Crystal, Space group, Method, Result
Na2LiAcBr6, R3, r2SCAN+rVV10, volume per atom 31 Å3/atom
Ag8Al4Ca, No. 139, r2SCAN meta-GGA, g(EF) 0.26 per eV per atom
La3Y, No. 12, r2SCAN meta-GGA, net magnetization 0.0 Bohr magnetons per atom
MgPt2Sc3, No. 26, r2SCAN meta-GGA, nearest-neighbour Sc–Pt distance 2.67 Å; nearest-neighbour Mg–Pt distance 2.82 Å
C12H16Br4CuN2, No. 2, r2SCAN+rVV10, energy separation to the next valence band of the same spin 0.10 eV
CsCm(SeO4)2, No. 147, r2SCAN meta-GGA, per-atom electron population of the occupied Cs(5p) states 6.0; centre of gravity of the occupied Cs 5p states with respect to the top of the valence band -5.94 eV; per-atom curium 6d orbital population (occupied states) 1.1; centre of the filled Cm 6d band with respect to the valence band maximum -3.79 eV; per-atom curium 5f orbital population (occupied states) 7.1; centre of the filled Cm 5f band with respect to the valence band maximum -0.59 eV
Cs2O12Pu3Ru, No. 2, r2SCAN+U, calculated minimum vertical gap between the valence and conduction bands 0.75 eV; calculated Eg (with SOC) 0.63 eV
CsCuPdF5, Imma, r2SCAN meta-GGA, net magnetization 0.0 Bohr magnetons per atom
Os2Si2Tb, No. 139, r2SCAN meta-GGA, g(EF) 0.50 per eV per atom
AlCaIr2La, No. 44, r2SCAN meta-GGA, stiffness coefficient c11 180 GPa; stiffness coefficient c12 87.9 GPa; stiffness coefficient c13 70.8 GPa; stiffness coefficient c22 190 GPa; stiffness coefficient c23 52.0 GPa; stiffness coefficient c33 139 GPa
GeMgYb, No. 62, r2SCAN meta-GGA, formation enthalpy -0.7 eV per atom
AgLaZr2, No. 99, r2SCAN meta-GGA, hyperbolic bandwidth 0.00 eV; interband ε2 averaged over 800–2500 nm 50
Zr3TaSi2, Fmm2, r2SCAN meta-GGA, plasma frequency 3.09 eV; square root of the mean-square Fermi velocity 3.92 ×10⁵ m/s; ρλ 22.6 ×10⁻¹⁶ Ω m²; lowest Drude plasma frequency 1.91 eV; highest plasma frequency ωp in any direction 4.53 eV; product of bulk resistivity and mean free path (ρ0λ) along the optimal axis 11.9 ×10⁻¹⁶ Ω m²
GaIr2Mg2, No. 71, r2SCAN meta-GGA, nearest-neighbour Ir–Ga distance 2.47 Å; nearest-neighbour Mg–Ir distance 2.77 Å
Ca3PtSn5, P-62m, r2SCAN meta-GGA, plasma frequency 4.15 eV; square root of the mean-square Fermi velocity 6.64 ×10⁵ m/s; ρλ 20.0 ×10⁻¹⁶ Ω m²; lowest Drude plasma frequency 3.42 eV; highest plasma frequency ωp in any direction 4.47 eV; product of bulk resistivity and mean free path (ρ0λ) along the optimal axis 17.7 ×10⁻¹⁶ Ω m²
Cl3EuO12, No. 176, r2SCAN shifted to the HSE06 gap, RI at 589 nm (polarization ⊥ c) 2.24; nc(589 nm) 3.10